Calculated properties

Formula, Space group, Theory, Remark, Magnetization M [μ_B/atom]
Y2CdGe2, P4/mbm, DFT (r2SCAN), -, 0.0
Y2MnS4, "Cmc21, no. 36", r2SCAN+rVV10, -, 0.0
Rb2V2O3S2, C2/m, r2SCAN+rVV10, the magnetic order is undecided, 0.2
MgZr2H6, "P-3m1, no. 164", DFT (r2SCAN), -, 0.0
K2NaZn3P3, "P-6m2, no. 187", hybrid DFT (HSE06), -, 0.0
MgMn3As2, "P4/nmm, no. 129", DFT (r2SCAN), -, 0.5
ZnCoO2, "Pna21, no. 33", r2SCAN+U, -, 0.0
YBi2O4Cl, "P4/mmm, no. 123", r2SCANh, -, 0.0
FeTeI, "Pmmn, no. 59", r2SCAN+rVV10, -, 0.0
Cu2ZnTiS4, "Pma2, no. 28", DFT (r2SCAN), -, 0.0
RbMnCl2F, "R3m, no. 160", r2SCAN+rVV10, -, 0.0
barium hexafluoroplumbate(IV), "R-3m, no. 166", DFT (r2SCAN), -, 0.0
NaCu4As2, R-3m, DFT (r2SCAN), -, 0.0
iron(III) tellurate, "Cm, no. 8", r2SCAN+rVV10, -, 0.0
Ba12Ho7AlO24, "P-1, no. 2", hybrid DFT (HSE06), 4f moments left out, 0.0
Fe2Cr2O3F6, "R-3c, no. 167", r2SCAN+U, -, 0.0
GdVRu4Si3, "P4/nmm, no. 129", DFT (r2SCAN), -, 0.0
RbNa(NO3)2, "P-6m2, no. 187", DFT (r2SCAN), -, 0.0
Ag2Se, Cmce, DFT (r2SCAN), -, 0.0
Mg2Si, I4/mcm, DFT (PBE), -, 0.0
Ra2YInO5, P21/m, DFT (r2SCAN), -, 0.0
Li2CdSiS4, Pmn21, r2SCAN+rVV10, -, 0.0
Y3CrO6, "R3, no. 146", r2SCAN+U, -, 0.0
ScAlN2, "P63mc, no. 186", hybrid DFT (HSE06), -, 0.0